First-principles data

| crystal | case | method | remark | result |
|---|---|---|---|---|
| amorphous In-Ga-Zn-O (In:Ga:Zn = 2:1:1) | O atom (bonded to 3 In and 1 Ga; 2.48 Å from the defect) at interstitial H (charge -1; as H on metal; nearest metals In at 1.8 Å, Ga at 1.9 Å, Ga at 2.7 Å, Ga at 3.2 Å and In at 3.2 Å) | LAK on r2SCAN geometries | such values missed their lab check; a learned potential made the glass; the structure isn't a minimum in HSE06; usually not the lowest form at this charge; includes a lasting rearrangement of the glass | electric quadrupole coupling constant C_Q of the O-17 nucleus 3.26 MHz |
| amorphous gallium zinc oxide with an atomic Ga:Zn ratio of 2:1 | O atom (bonded to 1 Ga and 2 Zn; 2.84 Å from the defect) at an O vacancy holding one H (charge +1; as H on metal; the missing O was bonded to 2 Ga and 1 Zn; nearest metals Ga at 1.9 Å, Zn at 2.0 Å, Ga at 2.5 Å, Ga at 2.5 Å and Zn at 3.5 Å) | LAK on r2SCAN geometries | such values missed their lab check; a learned potential made the glass; includes a lasting rearrangement of the glass | electric quadrupole coupling constant C_Q of the O-17 nucleus -3.66 MHz |
| amorphous indium zinc oxide with an atomic In:Zn ratio of 1:1 | O atom (bonded to 3 In and 1 Zn; 2.97 Å from the defect) at an O vacancy with one H 4.2 Å away (charge +1; as H on metal; the missing O was bonded to 3 In and 1 Zn; the metals nearest to the vacant site are In at 2.0 Å, In at 2.3 Å, In at 2.5 Å, Zn at 2.6 Å and Zn at 2.6 Å) | r2SCAN | such values missed their lab check; a learned potential made the glass | electric quadrupole coupling constant C_Q of the O-17 nucleus 1.46 MHz; EFG asymmetry parameter η 0.84 |
| amorphous In-Ga-Zn-O (In:Ga:Zn = 1:1:2) | O atom (bonded to 1 In, 1 Ga and 2 Zn; 3.27 Å from the defect) at interstitial H (charge +1; as a hydroxyl; nearest metals Zn at 2.4 Å, Zn at 2.4 Å, Zn at 2.5 Å, In at 2.7 Å and Zn at 2.8 Å) | LAK on r2SCAN geometries | such values missed their lab check; a learned potential made the glass; includes a lasting rearrangement of the glass | electric quadrupole coupling constant C_Q of the O-17 nucleus 3.27 MHz |
| amorphous In-Zn oxide (In:Zn = 1:5) | O atom (bonded to 1 In and 3 Zn; 2.93 Å from the defect) at interstitial H (charge -1; as H on metal; nearest metals Zn at 1.6 Å, In at 1.9 Å, Zn at 2.2 Å, Zn at 3.1 Å and In at 3.2 Å) | LAK on r2SCAN geometries | such values missed their lab check; a learned potential made the glass; usually not the lowest form at this charge; includes a lasting rearrangement of the glass | electric quadrupole coupling constant C_Q of the O-17 nucleus 2.95 MHz |
| amorphous In-Ga-Zn-O (In:Ga:Zn = 2:3:1) | O atom (bonded to 2 In, 1 Ga and 1 Zn; 3.56 Å from the defect) at interstitial H (charge +1; as a hydroxyl; nearest metals Ga at 2.4 Å, Ga at 2.5 Å, Ga at 2.6 Å, In at 2.8 Å and Zn at 2.8 Å) | r2SCAN | such values missed their lab check; a learned potential made the glass | electric quadrupole coupling constant C_Q of the O-17 nucleus -2.03 MHz; EFG asymmetry parameter η 0.53 |
| amorphous gallium zinc oxide with an atomic Ga:Zn ratio of 5:1 | O atom (bonded to 3 Ga; 3.00 Å from the defect) at an O vacancy with one H 3.9 Å away (charge +1; as H on metal; the missing O was bonded to 3 Ga; the metals nearest to the vacant site are Ga at 1.8 Å, Ga at 2.1 Å, Ga at 2.4 Å, Ga at 2.9 Å and Ga at 3.2 Å) | HSE06 on r2SCAN geometries | such values missed their lab check; a learned potential made the glass | electric quadrupole coupling constant C_Q of the O-17 nucleus 6.16 MHz |
| amorphous indium gallium oxide with an atomic In:Ga ratio of 1:1 | O atom (bonded to 3 In; 3.13 Å from the defect) at interstitial H (charge +1; as a hydroxyl; nearest metals Ga at 2.3 Å, Ga at 2.4 Å, Ga at 2.7 Å, Ga at 2.8 Å and In at 2.9 Å) | HSE06 on r2SCAN geometries | such values missed their lab check; a learned potential made the glass | electric quadrupole coupling constant C_Q of the O-17 nucleus 6.31 MHz |